Simulation summary

compound	space group	system	theory	remark	result
Cu2Al3 intermetallic	R-3m, No. 166	(10-11) facet, 7.3 Å thick	r²SCAN	doubtful: it includes the strain energy of another functional's geometry	E_surf 1.15 J m⁻²
Pb4SnS4Te	Cm, No. 8	-	HSE06	-	computed maximum gap around the Fermi energy 0.561 eV; computed HOMO-LUMO gap 0.561 eV